Simulation summary

one-shot HSE06 on r²SCAN+rVV10 orbitals and geometries gives a t-HfO2 (110) slab in vacuum (P42/nmc, 4 cation layers) (indexed on a 3.6 × 3.6 × 5.2 Å cell, bare, held to its symmetry) (remark: not checked against measurements; keeps its phase only while its symmetry is held; the k-mesh can miss a band edge) an ionisation energy (mean of both faces) of 8.20 eV, an average electron affinity (EA) of the top and bottom surfaces of 3.28 eV and a computed energy band gap (counting any surface states) of 4.92 eV.
ωB97M-V//r²SCAN+rVV10 predicts that PH3 adsorbed on a bare amorphous InGaZnO4 slab (coverage 0.86 per nm², intact) (remark: not checked against measurements; one small patch, and a learned potential made the glass) has an adsorption energy (negative if bound) of -1.10 eV.
HISS predicts that interstitial C near the interface of SiO2 on the polar faces of 4H-SiC (0.9 Å into the amorphous SiO2 from interface 2, the C face, (000-1), of 4H-SiC against SiO2, bonded to 2 O + 1 Si at charge +1, bonded to 2 O + 2 Si at charge -2, Fermi level at the VBM of 4H-SiC, against graphite) (remark: one site in one model; includes a wider rearrangement of the stack; the defect moves or rebonds away from this site; not converged with the cell's size; not checked against measurements) has a formation energy for a defect charge of -2 of 10.51 eV.
TASK on r²SCAN geometries predicts that the (11-20) PSF in AlN (space group P63mc, hexagonal) (with a shift of 1/2[1-101], repeated every 30 Å) (remark: not checked against measurements; a shift away from the gap comes only from the repetition) has a computed BGN of 0.193 eV, a VBM shift relative to the perfect crystal of -0.002 eV and an E_CBM − E_CBM(perfect crystal) of -0.195 eV.
scalar-relativistic r²SCAN gives an isolated neutral He–Xe atom pair (lowest electronic state found, relative to the separate atoms) (remark: this method missed its lab check on noble gases' repulsion below 80 eV) an interatomic potential at 0.35 Å of 659.9 eV, an interatomic potential at 0.4 Å of 479.6 eV, an interatomic potential at 0.45 Å of 360.7 eV, an interatomic potential at 0.5 Å of 277.9 eV, an interatomic potential at 0.6 Å of 171.0 eV and an interatomic potential at 0.7 Å of 108.0 eV.
r²SCAN predicts that an O atom (bonded to 2 In and 2 Ga; to 1 In and 2 Ga without the defect; 3.97 Å from the defect) at an O vacancy (charge +2; the missing O was bonded to 1 In, 2 Ga and 1 Zn; nearest metals In at 2.2 Å, Ga at 2.2 Å, Ga at 2.4 Å, Zn at 3.1 Å and Ga at 3.2 Å) in amorphous oxide with a metal composition of In:Ga:Zn = 4:2:3 (remark: such values missed their lab check; a learned potential made the glass; the structure isn't a minimum in HSE06) has a ¹⁷O QCC (C_Q) of 3.78 MHz and a η_Q of 0.43.
HSE gives S_i in beta-Si3N4 (space group P63/m, hexagonal) (in the lowest form on its migration path) (remark: not checked against measurements) a lowest principal elastic dipole moment at charge 0 (positive sign: defect expands the lattice) of 5.8 eV, a middle principal value of the elastic dipole tensor P_ij at q = 0 (positive = expands the crystal) of 6.4 eV and a maximum eigenvalue of the elastic dipole tensor P_ij for q = 0 (positive = expansive) of 9.3 eV.
PBE0-D3(BJ)//ωB97X-D3(BJ) predicts that the gas-phase DEA reaction TiI4 + e⁻ → TiI3 + I⁻ (remark: not checked against measurements) has a thermodynamic threshold energy at 0 K of -0.53 eV.
GGA-PBEsol predicts that the band of the Si-H stretch of SiH2 bonded to two Si (the lower in wavenumber of 2 such; one mode per cell) at the reacting site before the step H* + H* → H2(g) (with one atom from each of two neighbouring top atoms that aren't dimerised (SiH-H and GeH-H); each site atom also has an outer H) on H-terminated Si(001)-(2×1) (2.4 nm² cell) (remark: not checked against measurements; rough, from few k-points) has an infrared band strength per cell, summed over the two in-plane axes of 110 km/mol.
r²SCAN gives ZnO (space group P63mc, hexagonal) (wurtzite structure, in shear on (11-22) along [-1-123], other stresses relaxed) a stiffness of the softest long-wavelength acoustic mode at a shear strain of 21% of 7.5 GPa.
r²SCAN + Boltzmann transport predicts that OsAl(110) (CsCl structure) roughened with 0.5 ML of native adatoms randomly placed on lattice sites (mean of 2 samples, 102 Å² surface cell) (remark: this method missed its lab check on pure metals; the bare face reconstructs in this cell) has a complement of the specularity parameter, 1 - p (0 for specular scattering) of 0.756, a thickness-normalized surface resistivity contribution, Δρ·t per surface, thick film, current-direction average of 8.28 μΩ cm nm, a surface-scattering contribution to the resistivity–thickness product per surface, thick-film limit, current along [001] of 4.62 μΩ cm nm and a surface-scattering contribution to the resistivity–thickness product per surface, thick-film limit, current along [1-10] of 11.94 μΩ cm nm.
r²SCAN+rVV10//rev-vdW-DF2 predicts that (CH3)3CNH2(ads) → (CH3)3CNH(ads) + H(ads) on Si-terminated tetragonal MoSi2(112) (remark: the same calculation in rev-vdW-DF2 missed its lab check) has an intrinsic activation energy of the surface step, from the adsorbed reactant of 1.10 eV and a TS energy vs. gas-phase reactant of -0.41 eV.